According to HSE12s, Pb2Lu2ZnW2O12 (R-3) has a calculated smallest direct gap of 3.782 eV. At the r²SCAN level, rhombohedral In8Y3Ca (R3m) shows an atomic volume of 25.5 Å3/atom.